* δ-NbN(100) on cubic Rb₂O(110), coincidence cell 4: r²SCAN+rVV10 with HSE06 band edges (remark: this method failed a lab check: a barrier's change between two metals on one substrate) n-type Schottky barrier 0.381 eV, p-type Schottky barrier 2.37 eV
* NbN on Si(001): r²SCAN with HSE06 band edges (remark: this method failed a lab check: a barrier's change between two nitrides or other such compounds on Si or Ge) n-type Schottky barrier 0.803 eV, p-type Schottky barrier 0.316 eV
* Ba/CdS(0001) interface: r²SCAN with HSE06 band edges (remark: this method failed a lab check: a barrier's change between two contacts on one III–V crystal; this method failed a lab check: a barrier's change between two nitrides or other such compounds on Si or Ge) n-type Schottky barrier -0.326 eV, p-type Schottky barrier 2.49 eV
* WC-type MoP(101̄0) on orthorhombic Ca₃GeO(121): r²SCAN+rVV10 with HSE06 band edges (remark: this method failed a lab check: a barrier's change between two metals on one substrate) n-type Schottky barrier 0.969 eV, p-type Schottky barrier -0.360 eV
* GaN channel with a Ga₀.₆Zr₀.₄O₁.₀₃N₀.₄₄ dielectric: r²SCAN with hybrid band edges (remark: a learned potential made the glass; this method failed a lab check: barrier for electrons) ΔE_c (barrier for electrons) 0.938 eV
* fcc Ag(100) on α-Mg₃Sb₂(101̄1): r²SCAN+rVV10 with HSE06 band edges (remark: this method failed a lab check: a barrier's change between two metals on one substrate) n-type Schottky barrier 0.0933 eV, p-type Schottky barrier 0.424 eV
* cubic ScS(100) on orthorhombic ZrGeTe₄(010): r²SCAN+rVV10 with HSE06 band edges (remark: this method failed a lab check: a barrier's change between two metals on one substrate) n-type Schottky barrier 0.338 eV, p-type Schottky barrier 0.301 eV
* fluorite-type NiSi₂(111) on orthorhombic Ca₃VN₃(010): r²SCAN+rVV10 with HSE06 band edges (remark: this method failed a lab check: a barrier's change between two metals on one substrate) n-type Schottky barrier 0.947 eV, p-type Schottky barrier 0.960 eV
* hexagonal Zr(0001) on orthorhombic SrCaSi(001): r²SCAN+rVV10 with HSE06 band edges (remark: this method failed a lab check: a barrier's change between two metals on one substrate) n-type Schottky barrier 0.363 eV, p-type Schottky barrier 0.479 eV
* body-centered tetragonal In(101) on hexagonal Si₃N₄(101̄0): r²SCAN+rVV10 with HSE06 band edges (remark: this method failed a lab check: a barrier's change between two metals on one substrate) n-type Schottky barrier 3.54 eV, p-type Schottky barrier 2.25 eV
* amorphous Al0.6Mg0.4O1.3 on GaN: r²SCAN with hybrid band edges (remark: a learned potential made the glass; this method failed a lab check: barrier for electrons) ΔE_c (barrier for electrons) 1.78 eV
* K/BP(110) interface: r²SCAN with HSE06 band edges (remark: this method failed a lab check: a barrier's change between two contacts on one III–V crystal; this method failed a lab check: a barrier's change between two nitrides or other such compounds on Si or Ge) n-type Schottky barrier 1.14 eV, p-type Schottky barrier 0.805 eV
* KCl(001)–Zr(0001) interface: r²SCAN+rVV10 with HSE06 band edges n-type Schottky barrier 1.81 eV
* tetragonal Ti₅Si₄(001) on cubic ErAuSn(100): r²SCAN+rVV10 with HSE06 band edges (remark: this method failed a lab check: a barrier's change between two metals on one substrate; 4f levels left out) n-type Schottky barrier 0.250 eV, p-type Schottky barrier -0.223 eV
* orthorhombic Hf₃AlN(001) on rhombohedral RbSmSe₂(101̄4), coincidence cell 2: r²SCAN+rVV10 with HSE06 band edges (remark: this method failed a lab check: a barrier's change between two metals on one substrate; 4f levels left out) n-type Schottky barrier 0.256 eV, p-type Schottky barrier 2.26 eV
* bcc Na(100) on cubic GaP(110): r²SCAN+rVV10 with HSE06 band edges (remark: this method failed a lab check: a barrier's change between two metals on one substrate) n-type Schottky barrier 1.54 eV, p-type Schottky barrier 0.677 eV [experiment: Na on GaP: Schottky barrier for holes = 1.1 eV ((110) face, laterally homogeneous, image-force corrected, I/V)]
* cubic Ir(111) on hexagonal Li₃P(0001): r²SCAN+rVV10 with HSE06 band edges (remark: this method failed a lab check: a barrier's change between two metals on one substrate) n-type Schottky barrier 0.755 eV, p-type Schottky barrier 0.530 eV
* RuO₂/GaP(110) interface: r²SCAN with HSE06 band edges (remark: this method failed a lab check: a barrier's change between two contacts on one III–V crystal; this method failed a lab check: a barrier's change between two nitrides or other such compounds on Si or Ge) n-type Schottky barrier 1.23 eV, p-type Schottky barrier 1.01 eV
* C49 ZrSi₂(001) on monoclinic Gd₃BiO₃(201̄): r²SCAN+rVV10 with HSE06 band edges (remark: this method failed a lab check: a barrier's change between two metals on one substrate; 4f levels left out) n-type Schottky barrier 0.882 eV, p-type Schottky barrier -0.261 eV
* monolayer HfS2 on NbC(100): r²SCAN+rVV10 with HSE06 band edges (remark: this method failed a lab check: a barrier's change between two contacts, against spectra) n-type Schottky barrier 0.261 eV, p-type Schottky barrier 1.79 eV
* Lu₃Si₅/Si(111) interface: r²SCAN with HSE06 band edges n-type Schottky barrier 0.149 eV, p-type Schottky barrier 0.970 eV
* fcc Ag(111) on rhombohedral B₆P(0001): r²SCAN+rVV10 with HSE06 band edges (remark: this method failed a lab check: a barrier's change between two metals on one substrate) n-type Schottky barrier 1.44 eV, p-type Schottky barrier 1.76 eV
* TaN(101̄1) (P6̄m2) on tetragonal BaSe₃(100), coincidence cell 4: r²SCAN+rVV10 with HSE06 band edges (remark: this method failed a lab check: a barrier's change between two metals on one substrate) n-type Schottky barrier 1.45 eV, p-type Schottky barrier 0.412 eV
* Im-3m Nb(110) on R3c LiTaO3(11-20): r²SCAN+rVV10 with HSE06 band edges (remark: this method failed a lab check: a barrier's change between two metals on one substrate) n-type Schottky barrier 0.897 eV, p-type Schottky barrier 4.35 eV